Computed values

According to PBEsol, a P_Se center (site 3 of 5) in Cd7ZnSe5Te3 [P3m1, trigonal] (substitution level 1/15) has a substitution energy of 1.71 eV.

According to mBEEF, a Sn_Si center (next to 6 Ni and 2 Si) in PtNi3Si4 [P2_1/m, monoclinic] (substitution level 1/16) (remark: doubtful: it includes the strain energy of another functional's geometry) has a substitution energy of 0.83 eV.

According to r2SCAN, a Cd_In center in Pd4In3Al [R3, rhombohedral] (substitution level 1/12) (remark: doubtful) has a substitution energy of 0.55 eV.

At the WC level, Se substituting for B in Pt3B [P6322] (1 in 6) (remark: doubtful: it includes the strain energy of another functional's geometry) shows a substitution energy of 2.66 eV.

At the PBEsol level, a P_N center in AgH3NBr [P2_1/m, monoclinic] (substitution level 1/12) shows a substitution energy of 1.60 eV.

At the MACE-MPA-0+D3(BJ) (machine-learned potential) level, a Cd_Ga center (site 2 of 3) in Ga2AlSb3 [Pmm2, orthorhombic] (substitution level 1/8) shows a substitution energy of 0.54 eV.

At the LDA level, a Sn_Sb center (site 3 of 3) in Ga6AlAsSb6 [Imm2, orthorhombic] (substitution level 1/12) (remark: doubtful: it includes the strain energy of another functional's geometry) shows a substitution energy of 0.73 eV.

At the TM level, a Nb_Ta center in Ta4FeP [P4/mcc, tetragonal] (substitution level 1/16) (remark: doubtful: it includes the strain energy of another functional's geometry) shows a substitution energy of 0.01 eV.

According to MACE-MPA-0 (machine-learned potential), Pb substituting for Ti in TiPdTe4 [P-3m1] (1 in 4) (remark: doubtful: it includes the strain energy of another functional's geometry) has a substitution energy of 1.78 eV.

According to PBEsol, Zn substituting for Al in Ti2Al [I4/mmm] (1 in 9) has a substitution energy of 0.25 eV.

At the SevenNet-0 (machine-learned potential) level, a H_O center (6-fold site) in tetragonal SrHfO3 [I4/mcm, tetragonal] (substitution level 1/18) shows a substitution energy of 5.57 eV.

According to PET-OMAD-S (machine-learned potential), an Al_Ge center (site 1 of 8) in TaNb2MoGe8 [Pm, monoclinic] (substitution level 1/16) has a substitution energy of 0.51 eV.

According to r2SCAN, a Zr_Ta center (site 1 of 2) in TaNbAsP [Pc, monoclinic] (substitution level 1/8) (remark: doubtful) has a substitution energy of -0.78 eV.

At the r²SCAN+SOC level, a La_Ba center in BaMg2Si2 [I4/mmm, tetragonal] (substitution level 1/5) shows a substitution energy of -0.16 eV.

According to r2SCAN, a Te_Se center in PbSe2 [Pa-3, cubic] (substitution level 1/16) has a substitution energy of 0.22 eV.

At the HSE06 level, an In_Zn center (6-fold site) in Nb6Zn7 [R-3m, rhombohedral] (substitution level 1/28) shows a substitution energy of 0.19 eV.